Compound, Symmetry, Method, Calculated direct QP gap (G₀W₀+SOC) [eV], Calculated difference between the direct and fundamental band gaps (G0W0+SOC) [eV]
Ruddlesden–Popper Sr3Sn2O7, Cmc21, G0W0 from r2SCAN (with r2SCAN's spin-orbit coupling added), 4.89, 0.18
CdAl4As4Se, R3m, G0W0 from r2SCAN (with r2SCAN's spin-orbit coupling added), 2.53, 0.00
Zn3SeS2, Cc, G0W0 from r2SCAN (with r2SCAN's spin-orbit coupling added), 3.32, 0.00
Mo2TeSe3, P3m1, G0W0 from r2SCAN (with r2SCAN's spin-orbit coupling added), 1.16, 0.13
GaTe, R-3m, G0W0 from r2SCAN (with r2SCAN's spin-orbit coupling added), 1.44, 0.75
double perovskite Ba2InNbO6, -, G0W0 from r2SCAN (with r2SCAN's spin-orbit coupling added), 5.62, 0.06
scandium niobium oxide ScNbO4, Cmcm, G0W0 from r2SCAN (with r2SCAN's spin-orbit coupling added), 4.41, 0.29
AlAsO4, P3121, G0W0 from r2SCAN (with r2SCAN's spin-orbit coupling added), 8.08, 0.07
post-perovskite CaPtO3, -, G0W0 from r2SCAN (with r2SCAN's spin-orbit coupling added), 3.21, 0.13
strontium scandium oxide Sr3Sc4O9, R3, G0W0 from r2SCAN (with r2SCAN's spin-orbit coupling added), 5.65, 0.03
yttrium titanium oxide Y2TiO5, Pnma, G0W0 from r2SCAN (with r2SCAN's spin-orbit coupling added), 4.23, 0.00
yttrium telluride Y2Te3, Fddd, G0W0 from r2SCAN (with r2SCAN's spin-orbit coupling added), 1.50, 0.01
ordered Hg0.5Zn0.5S, R3m, G0W0 from r2SCAN (with r2SCAN's spin-orbit coupling added), 1.52, 0.00
CaF2, Fm-3m, G0W0 from r2SCAN, 11.92, 0.29
Li2MgGeS4, I-4, G0W0 from r2SCAN (with r2SCAN's spin-orbit coupling added), 5.11, 0.12
scandium gallium oxide Sc3GaO6, Ia-3, G0W0 from r2SCAN (with r2SCAN's spin-orbit coupling added), 4.97, 0.00
Bi(TeO3)I, P21/c, G0W0 from r2SCAN (with r2SCAN's spin-orbit coupling added), 3.56, 0.04
ordered Ga0.5Al0.5N, Pna21, G0W0 from r2SCAN (with r2SCAN's spin-orbit coupling added), 4.94, 0.00
cadmium tin tantalum oxide CdSn3Ta2O9, Cm, G0W0 from r2SCAN (with r2SCAN's spin-orbit coupling added), 3.72, 0.02
sodium gallium phosphide NaGaP, C2/m, G0W0 from r2SCAN (with r2SCAN's spin-orbit coupling added), 1.59, 0.30
Zn2SiO4 phase III, -, G0W0 from r2SCAN (with r2SCAN's spin-orbit coupling added), 5.76, 0.00
Zn(N3)2, C2, G0W0 from r2SCAN (with r2SCAN's spin-orbit coupling added), 7.10, 0.02
CdZnTe2, I-42d, G0W0 from r2SCAN (with r2SCAN's spin-orbit coupling added), 1.79, 0.00
potassium hafnium oxide K4Hf5O12, P-3m1, G0W0 from r2SCAN (with r2SCAN's spin-orbit coupling added), 5.39, 0.00
β-NbON, -, G0W0 from r2SCAN (with r2SCAN's spin-orbit coupling added), 2.71, 0.16
ordered Mg0.5Hg0.5Te, I-42d, G0W0 from r2SCAN (with r2SCAN's spin-orbit coupling added), 1.62, 0.00
Ag2CdSiTe2Se2, C2, G0W0 from r2SCAN (with r2SCAN's spin-orbit coupling added), 1.24, 0.00
Ag2InBSe4, I-4, G0W0 from r2SCAN (with r2SCAN's spin-orbit coupling added), 1.64, 0.08
CdSiP2, I-42d, G0W0 from r2SCAN (with r2SCAN's spin-orbit coupling added), 2.10, 0.00
ordered Mg0.8Zn0.2Se, R3m, G0W0 from r2SCAN (with r2SCAN's spin-orbit coupling added), 3.47, 0.00
calcium tantalum oxide Ca2Ta2O7, C2/m, G0W0 from r2SCAN (with r2SCAN's spin-orbit coupling added), 7.25, 0.18
scheelite-type KTcO4, I41/a, G0W0 from r2SCAN (with r2SCAN's spin-orbit coupling added), 6.36, 0.00